Calculated properties

At the PBEsol+D3 level, Ag4 Al1 Ga3 S8 (C2, monoclinic) (remark: doubtful: it includes the strain energy of another functional's geometry) shows an alloy formation enthalpy from the I-42d parent compounds AgGaS2 and AgAlS2 of 0.746 meV atom⁻¹.